DFT results

Q: What does r²SCAN+rVV10 give for a shorted capacitor of polar (Pca21) Hf0.5Zr0.5O2 (001) between Si-ended CoSi2(001) electrodes (8 cation planes thick, ordered alloy, fluorite-type CoSi2 strained to fit the film, abrupt single-domain model, polarization counted from cubic fluorite, with 1 O added for each outermost cation at its top interface, polarized toward the top interface, at the interface that the polarization points toward) (remark: not checked against measurements; the electrode is strained by up to 5.1%; an electrode reconstructed)?
A: The height of the first electrode layer above the film's outermost cations is 2.71 angstrom, the intralayer buckling of the electrode's 1st layer is 0.10 angstrom, the σ_Bader (electrode half next to the interface) is 9.72 e/nm², the average net Bader charge of the outermost O in the film is -1.46 e and the height of the film's outermost O atom relative to its last cation plane is 1.07 angstrom.

Q: What does r²SCAN+rVV10 give for a Pca2_1 Hf0.5Zr0.5O2(111) ferroelectric capacitor with Pt(111) electrodes under short-circuit boundary conditions (8 cation planes thick, ordered alloy, fcc Pt strained to fit the film, abrupt single-domain model, polarization relative to cubic fluorite, at the interface P points away from) (remark: not checked against measurements; an electrode reconstructed)?
A: The height of the first electrode layer above the film's outermost cations is 3.01 angstrom, the intralayer buckling of the electrode's 1st layer is 0.18 angstrom, the σ_Bader (electrode half next to the interface) is 0.44 e/nm², the average net Bader charge of the outermost O in the film is -1.21 e and the height of the film's outermost O atom relative to its last cation plane is 1.09 angstrom.

Q: What does r²SCAN+rVV10 give for a zero-bias MIM junction of FE ZrO2(111) (Pca2_1) with Ru(0001) on both sides (6 cation planes thick, hcp Ru strained to fit the film, abrupt single-domain model, polarization counted from cubic fluorite, with 1/2 O removed and 1/2 N added for each outermost cation at its top interface, polarized toward the top interface, at the interface that the polarization points toward) (remark: not checked against measurements)?
A: The height of the first electrode layer above the film's outermost cations is 2.59 angstrom, the intralayer buckling of the electrode's 1st layer is 0.13 angstrom, the σ_Bader (electrode half next to the interface) is 0.61 e/nm², the average net Bader charge of the outermost N in the film is -1.33 e, the average net Bader charge of the outermost O in the film is -1.29 e and the height of the film's outermost N atom relative to its last cation plane is 1.26 angstrom.

Task: estimate the r²SCAN+rVV10 result for the Al(001)/BaTiO3(001)/SrRuO3(001) capacitor, listed top to bottom, with SrO-ended SrRuO3 and tetragonal P4mm BaTiO3, in short circuit (17 cation planes thick, ending in TiO2, cubic perovskite SrRuO3 and fcc Al strained to fit the film, abrupt single-domain model, polarized away from the top interface, reached by spontaneous reversal from the opposite polarity, at the interface that the polarization points away from) (remark: not checked against measurements; an electrode reconstructed).
Answer: height of the first electrode layer above the film's outermost cations 2.14 angstrom, intralayer buckling of the electrode's 1st layer 0.01 angstrom, σ_Bader (electrode half next to the interface) 6.36 e/nm², average net Bader charge of the outermost O in the film -1.47 e and height of the film's outermost O atom relative to its last cation plane 0.27 angstrom

Task: estimate the r²SCAN+rVV10 result for a shorted capacitor of wurtzite Al0.67Sc0.33N (0001) between Mo(110) electrodes (8 cation planes thick, ordered alloy with zigzag chains of the rarer cation, bcc Mo strained to fit the film, single domain, with Mg in place of all the outermost cations at its top interface, polarized toward the top interface, at the interface that the polarization points toward) (remark: not checked against measurements; an interface reacted; the film reconstructed here).
Answer: height of the first electrode layer above the film's outermost cations 2.64 angstrom, intralayer buckling of the electrode's 1st layer 0.22 angstrom, σ_Bader (electrode half next to the interface) 0.63 e/nm², average net Bader charge of the outermost N in the film -2.09 e and height of the film's outermost N atom relative to its last cation plane 1.43 angstrom

Q: What does r²SCAN+rVV10 give for a shorted capacitor of wurtzite Al0.67Sc0.33N (0001) on Al(111) and under Ru(0001) (8 cation planes thick, ordered alloy with zigzag chains of the rarer cation, fcc Al and hcp Ru strained to fit the film, abrupt single-domain model, polarized toward the top interface, at the interface that the polarization points toward) (remark: not checked against measurements; an electrode reconstructed)?
A: The height of the first electrode layer above the film's outermost cations is 2.53 angstrom, the intralayer buckling of the electrode's 1st layer is 0.19 angstrom, the σ_Bader (electrode half next to the interface) is -4.39 e/nm², the average net Bader charge of the outermost N in the film is -2.20 e and the height of the film's outermost N atom relative to its last cation plane is -0.44 angstrom.

Q: What does r²SCAN+rVV10 give for a shorted capacitor of polar (Pca21) Hf0.5Zr0.5O2 (001) on Ti-ended TiN(111) and under Au(111) (8 cation planes thick, ordered alloy, rock-salt TiN and fcc Au strained to fit the film, abrupt single-domain model, polarization counted from cubic fluorite, polarized away from the top interface, at the interface that the polarization points toward) (remark: not checked against measurements; the film became distorted at an interface; the film reconstructed here)?
A: The height of the first electrode layer above the film's outermost cations is 2.66 angstrom, the intralayer buckling of the electrode's 1st layer is 0.16 angstrom, the σ_Bader (electrode half next to the interface) is 5.98 e/nm², the average net Bader charge of the outermost O in the film is -1.42 e and the height of the film's outermost O atom relative to its last cation plane is 1.57 angstrom.

Q: What does r²SCAN+rVV10 give for a shorted capacitor of wurtzite Al0.67Sc0.33N (0001) on Pt(111) and under Zr-ended ZrN(111) (8 cation planes thick, ordered alloy with zigzag chains of the rarer cation, fcc Pt and rock-salt ZrN strained to fit the film, abrupt single-domain model, polarized away from the top interface, at the interface that the polarization points away from) (remark: not checked against measurements)?
A: The height of the first electrode layer above the film's outermost cations is 2.68 angstrom, the intralayer buckling of the electrode's 1st layer is 0.06 angstrom, the σ_Bader (electrode half next to the interface) is 4.91 e/nm², the average net Bader charge of the outermost N in the film is -2.15 e and the height of the film's outermost N atom relative to its last cation plane is 0.60 angstrom.

Q: What does r²SCAN+rVV10 give for the TiN/o-ZrO2/TiN stack in short circuit ((001)-oriented Pca2_1 film, Ti-terminated (111) electrodes) (8 cation planes thick, rock-salt TiN strained to fit the film, abrupt single-domain model, polarization counted from cubic fluorite, with 1/2 H added for each outermost cation at its top interface, polarized toward the top interface, at the interface that the polarization points away from) (remark: not checked against measurements)?
A: The height of the first electrode layer above the film's outermost cations is 2.79 angstrom, the intralayer buckling of the electrode's 1st layer is 0.18 angstrom, the σ_Bader (electrode half next to the interface) is 5.95 e/nm², the average net Bader charge of the outermost O in the film is -1.41 e and the height of the film's outermost O atom relative to its last cation plane is 1.66 angstrom.

Task: estimate the r²SCAN+rVV10 result for a shorted capacitor of wurtzite Zn0.67Mg0.33O (0001) between Ru(0001) electrodes (8 cation planes thick, ordered alloy with zigzag chains of the rarer cation, hcp Ru strained to fit the film, abrupt single-domain model, at the interface that the polarization points toward) (remark: not checked against measurements).
Answer: height of the first electrode layer above the film's outermost cations 2.52 angstrom, intralayer buckling of the electrode's 1st layer 0.10 angstrom, σ_Bader (electrode half next to the interface) -1.89 e/nm², average net Bader charge of the outermost O in the film -1.40 e and height of the film's outermost O atom relative to its last cation plane -0.68 angstrom

Q: What does r²SCAN+rVV10 give for a shorted capacitor of polar (Pca21) HfO2 (001) between Mo(110) electrodes (8 cation planes thick, bcc Mo strained to fit the film, abrupt single-domain model, polarization counted from cubic fluorite, with 1/2 O removed for each outermost cation at its top interface, polarized away from the top interface, at the interface that the polarization points toward) (remark: not checked against measurements)?
A: The height of the first electrode layer above the film's outermost cations is 2.57 angstrom, the intralayer buckling of the electrode's 1st layer is 0.39 angstrom, the σ_Bader (electrode half next to the interface) is -0.29 e/nm², the average net Bader charge of the outermost O in the film is -1.25 e and the height of the film's outermost O atom relative to its last cation plane is 0.84 angstrom.

Task: estimate the r²SCAN+rVV10 result for a short-circuited Cr(001)/PbZr0.5Ti0.5O3(001)/Cr(001) capacitor with a tetragonal P4mm film (16 cation planes thick, ending in (Zr,Ti)O2 below and PbO above, ordered alloy, bcc Cr strained to fit the film, abrupt single-domain model, polarized away from the top interface, at the interface that the polarization points toward) (remark: not checked against measurements).
Answer: height of the first electrode layer above the film's outermost cations 1.78 angstrom, intralayer buckling of the electrode's 1st layer 0.01 angstrom, σ_Bader (electrode half next to the interface) 1.41 e/nm², average net Bader charge of the outermost O in the film -1.30 e and height of the film's outermost O atom relative to its last cation plane -0.23 angstrom

Q: What does r²SCAN+rVV10 give for the short-circuited TiN(111)/wz-Al0.67Sc0.33N(0001)/TiN(111) heterostructure with each electrode terminated by its Ti plane (8 cation planes thick, ordered alloy with zigzag chains of the rarer cation, rock-salt TiN strained to fit the film, abrupt single-domain model, with Al in place of all the outermost cations at its top interface, polarized toward the top interface, at the interface that the polarization points away from) (remark: not checked against measurements; the electrode is strained by up to 5.6%)?
A: The height of the first electrode layer above the film's outermost cations is 2.46 angstrom, the intralayer buckling of the electrode's 1st layer is 0.08 angstrom, the σ_Bader (electrode half next to the interface) is 5.94 e/nm², the average net Bader charge of the outermost N in the film is -2.18 e and the height of the film's outermost N atom relative to its last cation plane is 0.85 angstrom.

Task: estimate the r²SCAN+rVV10 result for the short-circuited CoSi2(111)/wz-Ga0.67Sc0.33N(0001)/CoSi2(111) heterostructure with each electrode terminated by its Si plane (8 cation planes thick, ordered alloy with zigzag chains of the rarer cation, fluorite-type CoSi2 strained to fit the film, abrupt single-domain model, at the interface that the polarization points away from) (remark: not checked against measurements).
Answer: height of the first electrode layer above the film's outermost cations 2.33 angstrom, intralayer buckling of the electrode's 1st layer 0.13 angstrom, σ_Bader (electrode half next to the interface) 5.33 e/nm², average net Bader charge of the outermost N in the film -1.78 e and height of the film's outermost N atom relative to its last cation plane 0.83 angstrom

Task: estimate the r²SCAN+rVV10 result for the TiN/o-Hf0.5Zr0.5O2/TiN stack in short circuit ((001)-oriented Pca2_1 film, Ti-terminated (111) electrodes) (8 cation planes thick, ordered alloy, rock-salt TiN strained to fit the film, single domain, polarization counted from cubic fluorite, with Ga in place of all the outermost cations and 1/2 O removed for each outermost cation at its top interface, polarized away from the top interface, at the interface that the polarization points toward) (remark: not checked against measurements; an interface reacted; the film became distorted at an interface; the film reconstructed here).
Answer: height of the first electrode layer above the film's outermost cations 2.66 angstrom, intralayer buckling of the electrode's 1st layer 0.17 angstrom, σ_Bader (electrode half next to the interface) 6.00 e/nm², average net Bader charge of the outermost O in the film -1.42 e and height of the film's outermost O atom relative to its last cation plane 1.57 angstrom

Q: What does r²SCAN+rVV10 give for a short-circuited capacitor of tetragonal P4mm KNbO3(001) with Rh-terminated RhAl(001) electrodes (16 cation planes thick, ending in NbO2 below and KO above, CsCl-type RhAl strained to fit the film, abrupt single-domain model, polarized toward the top interface, at the interface that the polarization points away from) (remark: not checked against measurements; the electrode is strained by up to 5.6%)?
A: The height of the first electrode layer above the film's outermost cations is 2.19 angstrom, the intralayer buckling of the electrode's 1st layer is 0.00 angstrom, the σ_Bader (electrode half next to the interface) is 0.55 e/nm², the average net Bader charge of the outermost O in the film is -1.17 e and the height of the film's outermost O atom relative to its last cation plane is 0.08 angstrom.